First-principles data

[DD-r2SCANH+SOC] ordered Al0.5Ga0.5PO4 (No. 8): calculated smallest valence-to-conduction band gap at the same k-point = 8.550 eV